Relaxed structures from a DFT study of interstitial H near the interface of SiO2 on the polar faces of Al0.25Ga0.75N

They can include metastable forms and reference structures, such as a clean host or a free molecule. Learned potentials proposed many of the starting structures, and made any amorphous part.

A periodic cell (Al20Ga59H7N75O73Si33, charge -1), relaxed in r2SCAN:
267
Lattice="11.4786 0 0 -0.4415 11.4701 0 0.8757 -0.6175 24.9292" pbc="T T T"
N 8.522 7.183 0.506
N 2.337 8.845 0.452
N 4.67 11.08 0.579
N 9.45 4.163 0.678
N 6.28 4.904 0.74
N 3.339 5.726 0.721
N 0.201 6.449 0.712
N 5.453 7.954 0.689
N 1.085 3.403 0.847
N 10.797 9.573 0.848
N 1.929 0.429 0.878
N 10.426 1.138 0.921
N 7.277 1.918 0.856
N 4.186 2.703 0.938
N 7.832 10.352 0.854
Ga 10.338 7.721 1.239
Ga 4.136 9.322 1.223
Ga 3.798 0.859 1.315
Ga 11.203 4.704 1.345
Ga 8.075 5.407 1.258
Ga 1.965 7.042 1.273
Ga 7.259 8.537 1.314
Al 1.098 10.077 1.286
Ga 6.835 0.103 1.353
Ga 9.068 2.399 1.405
Ga 2.841 3.98 1.426
Al 5.067 6.189 1.376
Al 9.538 10.867 1.446
Al 0.644 1.668 1.462
Ga 5.961 3.18 1.495
N 8.108 5.459 3.238
N 10.347 7.737 3.212
N 4.18 9.247 3.223
N 1.174 9.998 3.199
N 6.845 0.107 3.3
N 3.801 0.869 3.284
N 0.698 1.661 3.321
N 9.049 2.418 3.345
N 11.243 4.703 3.285
N 5.081 6.235 3.276
N 2.046 7.032 3.251
N 7.231 8.501 3.257
N 9.522 10.812 3.313
N 5.984 3.217 3.403
N 2.884 4.011 3.356
Ga 2.024 0.343 3.88
Ga 10.401 1.141 3.942
Ga 9.468 4.221 3.932
Al 6.396 4.986 3.918
Al 3.336 5.766 3.905
Ga 0.241 6.497 3.876
Ga 8.591 7.234 3.891
Al 5.499 8.007 3.872
Al 2.459 8.779 3.887
Ga 10.858 9.517 3.873
Ga 7.738 10.294 3.916
Ga 4.65 11.039 3.931
Ga 7.288 1.889 3.972
Ga 4.2 2.667 3.95
Ga 1.108 3.451 3.953
N 2.038 0.357 5.818
N 6.426 4.978 5.806
N 3.325 5.78 5.8
N 0.292 6.472 5.84
N 8.626 7.256 5.836
N 5.515 8.046 5.782
N 2.508 8.762 5.809
N 10.876 9.53 5.814
N 10.421 1.135 5.867
N 7.295 1.853 5.902
N 4.216 2.665 5.884
N 1.095 3.466 5.878
N 9.542 4.23 5.873
N 7.726 10.332 5.861
N 4.702 11.027 5.895
Al 2.029 7.012 6.43
Al 6.879 0.104 6.494
Ga 3.795 0.858 6.49
Ga 0.724 1.64 6.483
Ga 9.083 2.413 6.477
Ga 6.004 3.195 6.502
Ga 2.887 3.983 6.454
Al 11.285 4.725 6.457
Ga 8.178 5.476 6.521
Ga 5.111 6.251 6.482
Ga 10.409 7.755 6.462
Ga 7.294 8.531 6.484
Al 4.243 9.275 6.467
Ga 1.161 10.051 6.469
Ga 9.533 10.802 6.46
N 11.302 4.712 8.332
N 2.052 7.007 8.33
N 6.908 0.122 8.385
N 3.792 0.902 8.44
N 0.794 1.605 8.413
N 9.098 2.4 8.39
N 2.947 3.955 8.377
N 10.406 7.774 8.394
N 7.291 8.507 8.432
N 4.312 9.252 8.392
N 1.197 10.115 8.421
N 9.561 10.795 8.38
N 5.994 3.223 8.454
N 8.148 5.451 8.467
N 5.184 6.236 8.453
Al 4.234 2.695 8.948
Ga 10.454 1.124 8.996
Ga 1.161 3.439 9.009
Ga 9.546 4.183 9.03
Ga 3.39 5.726 9.037
Ga 0.254 6.495 8.987
Ga 2.496 8.795 8.963
Ga 4.713 11.098 9.025
Al 2.079 0.38 9.091
Ga 7.342 1.908 9.074
Al 6.435 4.951 9.136
Ga 8.649 7.248 9.098
Al 5.598 7.979 9.062
Ga 10.894 9.55 9.072
Ga 7.803 10.302 9.058
N 4.207 2.733 10.775
N 10.493 1.169 10.872
N 1.154 3.418 10.921
N 9.57 4.125 10.931
N 0.319 6.539 10.915
N 2.561 8.765 10.943
N 2.114 0.397 11.037
N 7.39 1.901 11.038
N 3.339 5.783 11.003
N 8.671 7.231 11.025
N 5.564 8.006 10.993
N 10.949 9.556 10.989
N 7.863 10.3 10.976
N 4.719 11.056 11.023
N 6.42 4.924 11.099
Al 2.033 7.029 11.288
Al 4.29 9.289 11.283
Al 0.736 1.672 11.538
Ga 3.919 1.004 11.565
Al 9.186 2.377 11.586
Ga 5.934 3.065 11.58
Ga 2.891 3.945 11.629
Ga 11.331 4.711 11.55
Ga 8.273 5.409 11.646
Ga 9.641 10.864 11.617
Ga 6.996 0.096 11.685
Ga 10.454 7.786 11.745
Ga 7.38 8.531 11.677
Ga 1.204 10.057 11.698
Ga 5.099 6.22 11.809
O 5.046 1.869 13.017
H 2.958 3.901 13.144
O 0.576 1.657 13.24
O 9.424 2.098 13.26
O 11.372 5.14 13.306
H 10.46 7.87 13.267
O 7.055 -0.201 13.446
O 8.666 5.164 13.381
O 1.499 9.445 13.393
O 9.936 11.098 13.4
O 7.175 8.654 13.468
O 4.936 6.108 13.636
Si 10.625 1.169 13.855
Si 10.047 5.185 14.209
Si 7.116 10.017 14.348
Si 5.074 2.216 14.626
O 3.228 7.801 14.57
O 3.561 10.421 14.649
O 6.253 3.353 14.728
Si 2.443 9.229 14.663
Si 4.052 6.438 14.95
H 8.389 10.287 14.996
O 3.611 2.736 15.08
O 2.922 5.28 15.227
O 9.99 6.512 15.182
O 10.091 3.975 15.275
O 10.74 1.419 15.468
O 5.986 9.906 15.536
O 5.436 0.95 15.554
Si 4.696 10.839 15.746
O 1.076 3.344 15.806
Si 2.623 3.793 15.815
O 7.619 5.526 15.843
Si 11.009 2.913 16.044
Si 6.982 4.026 16.021
O 1.689 9.291 16.073
Si 8.811 6.581 16.266
O 4.906 6.597 16.37
O 8.406 8.147 16.508
O 7.992 2.956 16.679
O 10.684 9.584 16.657
O 5.784 4.243 17.097
O 4.141 10.578 17.244
Si 0.674 9.309 17.3
Si 9.211 9.328 17.283
O 2.995 3.777 17.373
O 8.307 10.657 17.495
O 10.463 2.93 17.595
Si 5.445 5.724 17.664
O 9.327 6.086 17.728
Si 8.89 2.864 18.031
O 0.761 7.871 18.067
O 1.101 10.491 18.354
O 6.788 6.209 18.49
O 6.543 -0.202 18.835
Si 8.13 -0.061 18.807
O 8.578 1.482 18.796
Si 3 4.562 18.76
O 4.28 5.565 18.779
O 9.602 8.888 18.809
Si 4.524 11.003 18.753
O 1.674 5.475 18.946
Si 8.291 5.681 18.906
O 8.416 4.065 19.037
O 4.224 0.941 19.074
Si 1.213 6.974 19.336
O 4.103 9.79 19.759
Si 1.373 -0.456 19.889
O 3.102 3.378 19.85
O 2.481 7.687 20.046
Si 3.364 1.813 20.136
Si 9.625 9.808 20.147
O 8.274 10.687 20.149
O 1.912 1.051 20.166
O 8.777 6.368 20.287
O 10.844 10.873 20.26
O 11.445 6.807 20.368
Si 3.032 9.048 20.717
O 1.77 10.055 20.89
Si 10.018 7.073 21.052
O 9.763 8.663 21.269
O 4.257 1.866 21.49
O 5.817 -0.239 22.041
O 3.581 8.66 22.206
Si 5.24 1.164 22.548
O 10.031 6.449 22.573
O 5.376 4.215 23.218
O 6.13 8.658 23.15
O 6.437 1.955 23.317
O 11.494 4.301 23.264
O 1.545 7.327 23.278
O 10.253 1.916 23.376
O 8.799 4.079 23.382
O 2.778 4.712 23.351
O 7.392 6.259 23.416
O 1.595 0.882 23.499
O 4.681 6.633 23.546
Ga 6.047 10.406 23.495
O 8.24 -0.553 23.556
O 8.712 8.338 23.626
Si 2.71 8.38 23.564
O 10.371 10.341 23.6
O 4.174 0.632 23.729
Ga 7.036 3.72 23.715
Ga 1.212 5.578 23.686
Si 8.941 6.753 23.716
O 2.026 9.866 23.715
Si 10.241 3.462 23.79
Si 6.154 7.262 23.843
Ga 11.328 0.584 23.871
Si 4.23 5.091 23.85
Si 8.898 9.871 24.011
Si 2.757 -0.052 24.051
H 8.125 1.267 24.76
H 1.989 2.775 24.751
H 11.62 9.045 24.757
H 5.156 2.119 24.853

A periodic cell (Al20Ga59H7N75O73Si33, charge +1), relaxed in r2SCAN:
267
Lattice="11.4786 0 0 -0.4415 11.4701 0 0.8757 -0.6175 24.9292" pbc="T T T"
N 2.299 8.831 0.448
N 8.496 7.167 0.489
N 4.627 11.056 0.586
N 9.406 4.147 0.688
N 6.242 4.886 0.749
N 3.296 5.709 0.725
N 0.162 6.438 0.71
N 5.423 7.926 0.687
N 10.757 9.558 0.848
N 7.788 10.318 0.845
N 1.882 0.408 0.868
N 10.377 1.125 0.933
N 7.228 1.896 0.871
N 1.036 3.386 0.853
N 4.136 2.689 0.955
Ga 10.294 7.706 1.229
Ga 4.096 9.294 1.211
Ga 6.795 0.077 1.348
Ga 3.747 0.841 1.305
Ga 11.156 4.691 1.34
Ga 8.033 5.398 1.25
Ga 1.923 7.025 1.266
Ga 7.222 8.508 1.302
Al 1.055 10.059 1.281
Ga 9.017 2.384 1.406
Ga 2.788 3.967 1.427
Al 5.022 6.167 1.375
Al 9.488 10.848 1.438
Al 0.596 1.648 1.459
Ga 5.913 3.162 1.5
N 8.041 5.444 3.244
N 10.28 7.719 3.215
N 4.112 9.223 3.222
N 1.106 9.981 3.205
N 6.781 0.084 3.305
N 3.731 0.85 3.286
N 0.631 1.64 3.327
N 11.175 4.685 3.291
N 5.012 6.215 3.279
N 1.978 7.01 3.259
N 7.165 8.481 3.257
N 9.451 10.792 3.316
N 8.981 2.4 3.355
N 5.916 3.201 3.416
N 2.813 3.992 3.366
Ga 1.956 0.325 3.875
Ga 10.331 1.12 3.931
Ga 4.128 2.648 3.941
Ga 1.036 3.431 3.946
Ga 9.396 4.205 3.922
Al 6.325 4.973 3.916
Al 3.268 5.745 3.903
Ga 0.17 6.479 3.867
Ga 8.52 7.218 3.885
Al 5.43 7.985 3.858
Al 2.389 8.757 3.878
Ga 10.788 9.499 3.861
Ga 7.668 10.269 3.912
Ga 4.578 11.017 3.911
Ga 7.217 1.869 3.965
N 1.946 0.34 5.83
N 6.333 4.972 5.818
N 3.241 5.755 5.811
N 0.194 6.449 5.849
N 8.532 7.242 5.846
N 5.423 8.025 5.777
N 2.413 8.737 5.813
N 10.783 9.513 5.82
N 10.329 1.11 5.877
N 7.202 1.837 5.909
N 4.123 2.645 5.888
N 1.002 3.44 5.886
N 9.448 4.21 5.878
N 7.633 10.307 5.881
N 4.606 11.007 5.886
Ga 2.792 3.958 6.444
Al 11.189 4.697 6.444
Al 1.935 6.98 6.413
Ga 10.312 7.738 6.445
Al 4.152 9.254 6.444
Ga 1.069 10.03 6.447
Ga 9.44 10.78 6.448
Al 6.771 0.086 6.475
Ga 3.709 0.838 6.474
Ga 0.626 1.62 6.472
Ga 8.99 2.395 6.457
Ga 5.906 3.186 6.48
Ga 8.087 5.461 6.509
Ga 5.019 6.246 6.493
Ga 7.184 8.501 6.484
N 11.19 4.671 8.335
N 1.941 6.957 8.323
N 6.766 0.106 8.379
N 3.681 0.882 8.444
N 0.66 1.577 8.439
N 8.991 2.379 8.393
N 5.876 3.226 8.444
N 2.824 3.918 8.388
N 10.287 7.767 8.401
N 4.193 9.229 8.367
N 1.085 10.094 8.428
N 9.45 10.771 8.407
N 8.046 5.442 8.471
N 5.071 6.245 8.499
N 7.144 8.475 8.458
Al 4.128 2.675 8.935
Ga 0.13 6.465 8.931
Ga 2.399 8.753 8.905
Al 1.972 0.365 9.047
Ga 10.322 1.108 8.976
Ga 7.211 1.906 9.015
Ga 1.046 3.408 9.011
Ga 9.426 4.169 9.013
Ga 3.288 5.683 9.024
Ga 10.8 9.524 9.047
Ga 7.654 10.274 8.977
Ga 4.57 11.038 9.022
Al 6.33 4.949 9.127
Ga 8.526 7.238 9.096
Al 5.435 8.003 9.145
N 4.096 2.727 10.776
N 2.385 8.678 10.848
N 10.326 1.117 10.936
N 9.445 4.1 10.931
N 0.165 6.493 10.861
N 7.687 10.283 10.907
N 1.989 0.394 11.041
N 7.26 1.908 10.973
N 1.003 3.332 10.966
N 3.216 5.715 11.022
N 8.55 7.244 11.044
N 4.542 11.019 11.025
N 6.328 4.93 11.096
N 10.85 9.568 11.065
Al 1.89 6.947 11.181
N 5.359 8.076 11.151
Ga 9.434 10.793 11.415
Ga 6.801 0.11 11.528
Ga 3.833 1.005 11.517
Al 0.577 1.587 11.478
Al 9.006 2.381 11.549
Ga 11.204 4.69 11.512
Ga 5.829 3.085 11.573
Ga 2.767 3.895 11.646
Ga 1.205 10.023 11.563
Ga 8.168 5.41 11.656
Ga 10.342 7.731 11.742
Ga 7.23 8.53 11.69
Al 3.961 9.329 11.655
Ga 4.987 6.212 11.799
O 5.07 1.962 13.03
O 2.641 9.763 13.104
H 2.764 3.717 13.164
O 6.988 -0.054 13.299
O 11.714 1.16 13.282
O 9.244 2.158 13.264
O 11.404 5.136 13.258
H 10.559 7.859 13.253
O 8.709 5.258 13.371
O 7.572 8.921 13.452
O 4.984 6.027 13.625
O 9.094 11.064 13.871
H 0.904 1.343 13.962
Si 10.124 1.122 14.065
Si 7.5 10.396 14.073
Si 10.096 5.258 14.182
Si 5.209 2.262 14.643
O 3.251 7.69 14.583
Si 2.986 9.273 14.672
O 6.382 3.407 14.759
Si 4.125 6.358 14.949
O 4.38 10.043 14.88
O 3.725 2.697 15.142
O 10.172 4.014 15.215
O 2.985 5.219 15.223
O 10.102 6.562 15.173
O 10.617 1.49 15.541
O 5.612 1.005 15.56
O 6.887 10.443 15.578
O 1.161 3.178 15.652
Si 2.694 3.744 15.82
O 1.883 9.555 15.817
O 7.745 5.606 15.864
Si 5.344 10.899 15.862
Si 11.068 3.003 16.053
Si 7.114 4.094 16.05
O 5.016 6.6 16.319
Si 8.94 6.681 16.279
O 8.638 8.28 16.503
O 10.926 9.666 16.634
O 8.142 3.037 16.724
O 5.907 4.289 17.117
Si 0.967 9.393 17.171
Si 9.477 9.404 17.34
O 4.825 10.553 17.34
O 2.938 3.786 17.389
O 10.617 3.115 17.605
O 8.628 10.768 17.599
Si 5.564 5.783 17.65
O 9.445 6.181 17.734
O 1.069 7.93 17.903
Si 9.045 2.995 18.086
O 1.433 10.537 18.24
O 6.895 6.303 18.467
O 4.363 5.644 18.708
Si 3.11 4.612 18.752
O 9.873 8.922 18.838
Si 5.353 -0.461 18.896
Si 8.466 0.047 18.933
O 8.868 1.602 18.855
Si 8.401 5.803 18.92
O 1.804 5.538 18.974
O 6.89 -0.074 19.105
O 4.48 0.894 19.106
O 8.537 4.186 19.067
Si 1.367 7.068 19.277
Si 1.68 -0.37 19.77
O 3.391 3.434 19.805
O 4.445 9.728 19.79
O 2.096 1.18 19.966
O 2.595 7.814 20.012
Si 3.582 1.854 20.081
Si 9.942 9.85 20.18
O 8.643 10.793 20.244
O 11.181 10.877 20.178
O 8.879 6.521 20.277
O 11.554 6.9 20.259
Si 3.265 9.105 20.721
O 2.14 10.266 20.817
Si 10.168 7.135 21.053
O 10.024 8.728 21.319
O 4.344 1.891 21.499
O 5.796 -0.26 22.073
O 3.645 8.654 22.239
Si 5.255 1.154 22.59
O 10.095 6.454 22.551
O 5.352 4.173 23.237
O 1.555 7.307 23.242
O 6.15 8.631 23.156
O 11.482 4.276 23.284
O 2.756 4.693 23.346
O 6.454 1.927 23.369
O 10.204 1.908 23.383
O 8.785 4.1 23.386
O 7.398 6.245 23.396
O 1.556 0.875 23.497
O 4.681 6.6 23.54
Ga 6.026 10.37 23.517
O 8.212 -0.569 23.565
O 8.737 8.321 23.574
Si 2.701 8.373 23.55
O 10.348 10.34 23.618
O 4.139 0.644 23.733
Ga 7.024 3.709 23.726
Ga 1.195 5.566 23.681
Si 8.956 6.733 23.676
O 2.008 9.857 23.674
Si 10.214 3.454 23.797
Si 4.207 5.066 23.849
Si 6.151 7.23 23.836
Ga 11.289 0.585 23.878
Si 2.724 -0.061 24.034
Si 8.873 9.85 23.999
H 8.068 1.252 24.774
H 1.941 2.757 24.756
H 11.577 9.036 24.756
H 5.104 2.116 24.87

A periodic cell (Al20Ga59H7N75O73Si33, charge -1), relaxed in r2SCAN:
267
Lattice="11.4786 0 0 -0.4415 11.4701 0 0.8757 -0.6175 24.9292" pbc="T T T"
N 2.257 8.851 0.42
N 8.453 7.194 0.489
N 4.583 11.065 0.558
N 9.358 4.167 0.652
N 6.202 4.903 0.717
N 3.257 5.727 0.686
N 0.116 6.455 0.667
N 5.387 7.938 0.657
N 1.827 0.418 0.845
N 7.178 1.912 0.84
N 0.991 3.403 0.819
N 10.711 9.571 0.815
N 7.74 10.331 0.808
N 10.331 1.146 0.903
N 4.087 2.709 0.93
Ga 7.988 5.415 1.237
Ga 1.878 7.037 1.236
Ga 10.253 7.721 1.215
Ga 4.054 9.303 1.192
Ga 6.748 0.093 1.326
Ga 3.699 0.856 1.278
Ga 11.11 4.708 1.31
Ga 7.174 8.527 1.294
Al 1.005 10.071 1.264
Al 0.549 1.668 1.438
Ga 8.965 2.403 1.38
Ga 2.741 3.987 1.404
Al 4.978 6.182 1.353
Al 9.441 10.865 1.405
Ga 5.864 3.179 1.478
N 7.982 5.455 3.216
N 1.926 7.019 3.217
N 10.226 7.727 3.183
N 7.106 8.495 3.233
N 4.058 9.233 3.186
N 1.051 9.991 3.171
N 6.721 0.099 3.271
N 3.677 0.865 3.251
N 0.577 1.659 3.296
N 8.92 2.418 3.318
N 2.759 4.009 3.333
N 11.12 4.699 3.251
N 4.958 6.226 3.25
N 9.392 10.806 3.273
N 5.857 3.217 3.386
Al 5.37 7.995 3.847
Ga 10.728 9.511 3.834
Ga 1.902 0.339 3.851
Ga 10.27 1.136 3.898
Ga 7.156 1.885 3.945
Ga 4.07 2.663 3.929
Ga 0.983 3.451 3.926
Ga 9.343 4.221 3.903
Al 6.267 4.984 3.906
Al 3.212 5.757 3.89
Ga 0.119 6.489 3.851
Ga 8.463 7.228 3.865
Al 2.333 8.765 3.852
Ga 7.608 10.286 3.889
Ga 4.518 11.028 3.893
N 1.882 0.351 5.788
N 10.254 1.127 5.824
N 9.388 4.227 5.844
N 6.267 4.978 5.797
N 3.177 5.763 5.788
N 0.139 6.456 5.814
N 8.461 7.246 5.807
N 5.351 8.029 5.753
N 2.35 8.741 5.764
N 10.709 9.518 5.77
N 7.556 10.318 5.836
N 7.129 1.85 5.876
N 4.056 2.658 5.866
N 0.944 3.462 5.851
N 4.534 11.011 5.853
Ga 0.555 1.637 6.428
Ga 8.919 2.413 6.432
Al 11.129 4.71 6.439
Al 1.876 6.996 6.411
Ga 10.245 7.738 6.417
Al 4.074 9.256 6.438
Ga 1.001 10.029 6.411
Ga 9.366 10.792 6.409
Al 6.697 0.097 6.454
Ga 3.641 0.847 6.468
Ga 5.836 3.196 6.487
Ga 2.729 3.972 6.455
Ga 8.021 5.468 6.503
Ga 4.95 6.249 6.497
Ga 7.116 8.508 6.461
N 6.68 0.119 8.341
N 8.906 2.406 8.347
N 11.123 4.677 8.319
N 1.877 6.978 8.302
N 10.209 7.745 8.342
N 4.108 9.226 8.343
N 0.993 10.089 8.341
N 9.355 10.785 8.335
N 3.606 0.886 8.421
N 0.571 1.6 8.356
N 5.802 3.232 8.44
N 2.76 3.93 8.394
N 7.97 5.441 8.45
N 7.073 8.476 8.412
N 4.997 6.237 8.483
Ga 10.241 1.124 8.909
Ga 0.076 6.48 8.929
Ga 7.564 10.283 8.942
Al 1.852 0.353 8.989
Ga 7.145 1.908 9.017
Al 4.058 2.68 8.957
Ga 0.975 3.403 9.014
Ga 9.357 4.179 9.018
Ga 2.294 8.789 8.974
Ga 10.713 9.517 8.992
Ga 4.497 11.019 9.015
Al 6.261 4.956 9.147
Ga 3.204 5.711 9.059
Ga 8.455 7.239 9.08
Al 5.365 8.001 9.125
N 10.232 1.131 10.834
N 4.046 2.695 10.813
N 11.586 6.508 10.841
N 1.84 0.436 10.857
N 9.381 4.107 10.936
N 2.275 8.734 10.876
N 10.663 9.523 10.903
N 7.561 10.305 10.861
N 7.214 1.908 10.953
N 0.931 3.34 10.963
N 8.458 7.225 11.014
N 4.453 10.99 11.021
N 6.268 4.935 11.113
N 3.141 5.734 11.056
N 5.33 8.047 11.072
Ga 3.611 0.909 11.273
Al 1.818 7.012 11.253
Ga 9.346 10.792 11.254
Al 0.49 1.564 11.434
Ga 6.694 0.129 11.542
Al 8.966 2.365 11.548
Ga 11.152 4.714 11.498
Ga 5.79 3.086 11.605
Ga 2.699 3.886 11.671
Ga 8.12 5.418 11.695
Ga 10.25 7.771 11.677
Ga 7.164 8.542 11.655
Al 3.911 9.225 11.672
Ga 4.933 6.24 11.825
Ga 0.95 10.022 11.958
O 5.323 2.168 13.142
H 0.721 0.003 13.226
O 11.677 0.936 13.157
O 9.344 2.139 13.241
H 2.736 3.74 13.192
O 11.433 5.165 13.235
H 10.426 7.838 13.195
O 6.97 -0.044 13.299
O 3.258 8.969 13.278
O 8.746 5.302 13.403
O 7.541 8.941 13.409
O 5.006 6.235 13.668
Si 10.214 1.068 14.04
O 9.049 11.064 14.001
Si 7.485 10.404 14.07
Si 10.151 5.273 14.193
Si 5.401 2.399 14.728
Si 3.246 9.179 14.877
O 6.528 3.565 14.958
O 4.179 10.48 15.05
O 3.896 2.786 15.198
O 10.282 4.022 15.221
Si 4.399 6.367 15.158
O 10.213 6.56 15.216
O 3.141 5.316 15.291
O 10.772 1.506 15.483
O 3.841 7.835 15.51
O 6.842 10.392 15.566
O 5.872 1.179 15.682
O 1.313 3.297 15.665
Si 2.844 3.82 15.838
O 1.875 9.415 15.756
Si 5.395 11.056 15.926
Si 11.233 2.999 15.995
O 7.995 5.487 16.093
Si 7.346 3.992 16.274
O 5.433 6.195 16.421
Si 9.124 6.639 16.391
O 8.705 8.215 16.585
O 10.954 9.661 16.7
O 8.402 2.879 16.795
Si 1.025 9.369 17.133
O 3.133 3.829 17.412
Si 9.515 9.367 17.4
O 5.016 10.664 17.442
O 6.283 4.06 17.512
O 10.87 3.056 17.587
O 8.625 10.702 17.686
Si 5.849 5.58 17.865
O 9.703 6.215 17.851
O 1.107 7.951 17.967
Si 9.336 2.902 18.131
O 1.533 10.541 18.174
O 7.141 6.203 18.669
Si 3.254 4.634 18.783
O 4.575 5.578 18.851
O 9.911 8.864 18.896
Si 5.493 -0.372 18.987
Si 8.584 0.036 19.035
O 9.172 1.534 18.958
O 1.969 5.592 18.96
Si 8.677 5.734 19.015
O 8.87 4.122 19.108
O 4.568 0.95 19.188
O 7.008 0.08 19.271
Si 1.504 7.097 19.302
Si 1.752 -0.368 19.69
O 2.126 1.191 19.902
O 3.398 3.455 19.86
O 4.581 9.791 19.854
O 2.752 7.854 19.998
Si 3.593 1.878 20.102
O 11.257 10.86 20.111
Si 10.044 9.808 20.211
O 8.729 10.724 20.336
O 9.114 6.432 20.398
O 11.76 6.874 20.372
Si 3.364 9.162 20.723
O 2.215 10.3 20.765
Si 10.368 7.12 21.147
O 10.224 8.717 21.369
O 4.271 1.91 21.564
O 5.771 -0.232 22.074
O 3.662 8.723 22.269
Si 5.218 1.166 22.61
O 10.219 6.493 22.675
O 6.165 8.641 23.124
O 5.33 4.196 23.199
O 1.559 7.315 23.196
O 8.759 4.111 23.335
O 11.482 4.237 23.259
O 2.731 4.723 23.305
O 6.417 1.946 23.38
O 10.155 1.915 23.353
O 7.413 6.271 23.374
O 8.172 -0.547 23.538
O 1.524 0.896 23.467
O 4.678 6.615 23.502
O 8.737 8.348 23.517
Si 2.673 8.403 23.533
Ga 5.989 10.372 23.506
Ga 1.155 5.58 23.644
O 1.942 9.871 23.642
O 10.309 10.372 23.597
O 4.111 0.624 23.747
Ga 6.998 3.733 23.707
Si 8.966 6.77 23.681
Si 10.181 3.461 23.765
Si 4.182 5.088 23.812
Si 6.147 7.241 23.808
Ga 11.256 0.611 23.856
Si 2.676 -0.053 24.017
Si 8.836 9.874 23.968
H 8.012 1.268 24.744
H 1.896 2.773 24.723
H 11.535 9.045 24.723
H 5.062 2.144 24.848
